Simulation summary

La6Ni3Cu (P21/m) | r2SCAN meta-GGA | main component Vzz of the EFG tensor at Cu -2.39 ×10²¹ V/m² | (Vxx − Vyy)/Vzz at the Cu site 0.20 | magnitude of the Cu quadrupole coupling constant 12.7 MHz | highest Cu NQR frequency 6.41 MHz
RbYO2 (R-3m) | r2SCAN meta-GGA | bulk modulus 88 GPa
Mg3Ag2Zn7 (R-3m) | r2SCAN meta-GGA | G 45.3 GPa | Young's modulus of elasticity 115 GPa | Poisson's ratio ν 0.27 | mass density 6.28 g/cm^3 | bulk modulus (K) 81.7 GPa | A^U 0.14
Cd2OTe (I-42d) | r2SCAN meta-GGA | Bader volume averaged over Cd sites 20.3 Å³ | Bader volume averaged over O sites 15.0 Å³ | Bader volume averaged over Te sites 39.7 Å³